DFT results

zinc bromide [I-42d], (110) slab, 10.2 Å thick layer / HSE12 / computed min. direct gap 4.837 eV
BaRh3Ge2 [P6/mmm], Al substituting for Ge, 1 in 12 / r2SCAN / a 5.874 Å / c-axis length 3.674 Å / average bond length at the dopant site (6 nearest neighbors) 2.534 Å / change in cell volume per atom 0.043 %
Cs2OsCl4Br2 [I4/mmm], neutral Os vacancy, 36-atom cell, from the pure elements / AM05 (remark: doubtful: it includes the strain energy of another functional's geometry) / E_f 4.0 eV
PbCd3S4 [Cm], substitutional nitrogen on the sulfur site (NS) (next to 3 Cd), 1-in-16 replacement / r2SCAN / net spin magnetization integrated over the cell 1 Bohr magnetons / highest spin magnetic moment among all atomic sites 0.544 Bohr magnetons
Ca3LaGe2 [Pmc21], (110) surface, 12.7 Å film / HSE06 / work function φ 3.4 eV
Fe3Co2Ni5 [P2/m] / r2SCAN / magnetic moment 1.6 Bohr magnetons per atom
GaB2P2Sb [P3m1], neutral Sb-on-B antisite (next to 3 P and 1 Sb), 24-atom cell / r2SCAN / average outward displacement of the defect's nearest neighbors 0.398 Å / max. displacement of host atoms 0.456 Å
ordered Mg0.5Cd0.5Se [P3m1], substitutional phosphorus on the selenium site (PSe) (site 5 of 6), 1-in-24 replacement / r2SCAN / substitutional energy 3.1 eV
Sc2MoMn [P4mm], (110) surface, 4.3 Å film / HISS / average DOS within approximately ±0.2 eV of the Fermi level 0.931 states/eV per atom
EuCoGe3 [I4mm], (100) slab, 8.5 Å thick layer / PBEsol / avg. NN distance r_NN 2.437 Å / height difference between the highest and lowest nuclei in the film 6.544 Å / separation of the closest pair of atoms 2.256 Å
Sc3CP [Cmcm], substitutional sulfur on the carbon site (SC), 1-in-6 replacement / HSE06 (remark: doubtful: it includes the strain energy of another functional's geometry) / substitutional energy -2.4 eV
Fr2HgF2Cl2 [I4/mmm], (100) slab, 9.9 Å thick layer / HISS (remark: doubtful: it includes the strain energy of another functional's geometry) / E_surf 0.2 J m-2
Hf2PtSe4Te2, neutral platinum antisite on the selenium site (PtSe) (site 3 of 4) in a sheet, periodic cell with 27 atoms / HISS (remark: doubtful) / conduction band minimum below the vacuum level 4.8 eV
Ti4WCo3 [P4/mmm], (110) surface, 10.7 Å film / BEEF-vdW / work function φ 4.4 eV
Ba2ZnBiSb [Cmc21] / r2SCAN (remark: doubtful: the gap is so narrow that the bands may be inverted) / directional harmonic mean hole mass ⟨1/m_h*⟩⁻¹ 0.203 m₀
KMoPO5Cl [P4/nmm], (100) slab, 12.9 Å thick layer / HSE06 / magnetic moment 0.1 Bohr magnetons per atom
ordered Mg0.5Cd0.5S [P-4m2] / r2SCAN / θ_D from elastic constants 271.1 K
L12 titanium trialuminide [Pm-3m], (111) slab, 11.4 Å thick layer / MS-PBEl / average DOS within approximately ±0.2 eV of the Fermi level 0.340 states/eV per atom
Ir2Si [Pnma], (100) slab, 13.1 Å thick layer / r2SCAN / work function φ 5.0 eV
Li4NCl [C2/m], substitutional lead on the lithium site (PbLi) (6-fold site), ε_biaxial = -1.5%, strain plane (10-10) in the ordered-cell basis, doping level 1/16 / HSE06@PBE (remark: doubtful) / computed largest gap near E_F 0.843 eV
Ga3Al2P2Sb3 [Cm], (010) slab, 6.2 Å thick layer / r2SCAN / E_surf 0.7 J m-2
ordered Cd0.8Hg0.2Se [R3m] / Stillinger-Weber (force field) / atomic volume 28 Å³/atom
Zn3Al2Se6 [R3] / HSE06 / computed largest gap near E_F 2.840 eV / computed HOMO-LUMO gap 2.840 eV
PtCu3 [C2/m] / r2SCAN / a 5.259 Å / lattice parameter b 5.259 Å / c-axis length 7.695 Å